Task: estimate the RPBE result for the oxygen vacancy near the interface between nitrided SiO₂ and the polar faces of 4H-SiC (5.6 Å into the amorphous SiO2 from interface 1, the Si face, (0001), of 4H-SiC against nitrided SiO2, total charge 0, reaction: Si-Si + HF → Si-F + H-Si) (remark: one path at one site in one model; may include a change elsewhere in the stack; more than one step, with one saddle converged; not checked against measurements).
Answer: transition-state energy relative to the isolated neutral site and gas-phase HF 1.74 eV